| Formula | Symmetry | System | Method | Remark | Result |
|---|---|---|---|---|---|
| SiC | P63mc | As substituting for C at the (0001) single Shockley-type stacking fault, (3,1) in Zhdanov notation,, 4H, Zhdanov sequence running toward the Si face, q = +1, with respect to the same defect at the bulk cubic site on the polar fault's low-energy side | HSE06 on r2SCAN geometries (VASP) | not checked against measurements; uncertain by about 0.005 eV from the potential step across the fault | segregation energy in a cubic-stacked layer 0.9 Å from the fault centre towards the cation face 0.113 eV; E_site (cubic stacking, 1.6 Å from the fault midplane toward the anion face) 0.007 eV; relative defect energy ΔE at a hexagonal (h) site 4.1 Å from the fault mid-plane towards the anion-polar face 0.016 eV |
| GaAs | F-43m | interstitial helium at a coherent (111) twin boundary, a rotation twin, charge 0, relative to its lowest site in the bulk | HSE06 on r2SCAN geometries (VASP) | not checked against measurements | relative defect energy ΔE at a site with 3 gallium and 3 arsenic neighbours, 0.1 Å from the fault mid-plane on the anion-face side -0.206 eV |
| InP | F-43m | Cu interstitial at the (111) ISF, charge q = +1, vs. its ground-state bulk site on the polar fault's lower-energy side | PBEsol on rescaled r2SCAN geometries (VASP) | not checked against measurements; uncertain by about 0.005 eV from the potential step across the fault | relative energy of the site coordinated by 3 P, 0.4 Å from the fault centre towards the anion-terminated face 0.003 eV |
| GaP | F-43m | C_P at the (111) intrinsic stacking fault, q = -1, with respect to the same defect in the bulk on the polar fault's low-energy side | HSE06 on r2SCAN geometries (VASP) | not checked against measurements; uncertain by about 0.005 eV from the potential step across the fault | relative defect energy ΔE at a hexagonal (h) site 0.4 Å from the fault mid-plane towards the anion-polar face 0.044 eV; site energy at 2.8 Å from the fault center toward the cation face (hexagonal stacking) 0.033 eV; segregation energy in a cubic-stacked layer 5.9 Å from the fault centre towards the cation face 0.004 eV |
| Al3Sc | Pm-3m | tungsten on an aluminum site at an antiphase domain boundary lying on (111), shift vector (1/2)[1-10], taking its bulk site as zero | RPBE on rescaled r2SCAN geometries (VASP) | not checked against measurements | site energy at 1.1 Å from the fault center with 8 Al and 4 Sc neighbors -0.016 eV; site energy at 1.1 Å from the fault center with 9 Al and 3 Sc neighbors -0.830 eV |
| Al | Fm-3m | O interstitial at the (111) ISF, most favorable bulk site taken as the zero of energy | RPBE on rescaled r2SCAN geometries (VASP) | not checked against measurements | site energy ΔE for 4-fold Al coordination, 2.9 Å from the central plane of the planar defect 0.010 eV |
| Ge | P63/mmc | Tl_Ge at the (0001) I3 (T2) stacking fault, charge q = -1, vs. the same site in the bulk crystal | PBEsol on rescaled r2SCAN geometries (VASP) | not checked against measurements | E_seg (hexagonal stacking, 1.2 Å from the fault midplane) -0.011 eV; site energy at 2.1 Å from the fault center (cubic stacking) 0.026 eV |
| Si | P63/mmc | Ge on Si's site at the I3 (T2) stacking fault on (0001), charge 0, relative to its site in the bulk | r2SCAN (VASP) | not checked against measurements | E_seg (hexagonal stacking, 1.2 Å from the fault midplane) -0.005 eV; site energy at 2.0 Å from the fault center (cubic stacking) 0.015 eV; site energy at 4.3 Å from the fault center (cubic stacking) 0.014 eV; E_seg (hexagonal stacking, 5.1 Å from the fault midplane) -0.003 eV; E_seg (hexagonal stacking, 13.8 Å from the fault midplane) 0.000 eV |
| Ru | Fm-3m | Ge_Ru at the (111) intrinsic stacking fault, vs. its position in the bulk host | r2SCAN (VASP) | not checked against measurements; the reference site may not be converged | E_seg (hexagonal stacking, 1.1 Å from the fault midplane) 0.437 eV; site energy at 3.2 Å from the fault center (cubic stacking) 0.147 eV; site energy at 5.4 Å from the fault center (cubic stacking) -0.053 eV; site energy at 9.8 Å from the fault center (cubic stacking) -0.043 eV |
| AlSb | F-43m | C_Al at the (111) intrinsic stacking fault, q = +1, with respect to the same defect in the bulk on the polar fault's low-energy side | HSE06 on r2SCAN geometries (VASP) | not checked against measurements; uncertain by about 0.005 eV from the potential step across the fault | site energy at 0.5 Å from the fault center toward the cation face (hexagonal stacking) 0.007 eV; relative defect energy ΔE at a hexagonal (h) site 3.1 Å from the fault mid-plane towards the anion-polar face 0.045 eV; segregation energy in a cubic-stacked layer 4.0 Å from the fault centre towards the cation face -0.020 eV |